Simulation summary

formula & symmetry & system & method & lowest zone-centre optic mode frequency (negative when imaginary) [1/cm] \\
\hline
strontium hafnium selenide & P$\bar{1}$ & fixed BaHfSe$_{3}$ cell & HSE06 & 23.94 \\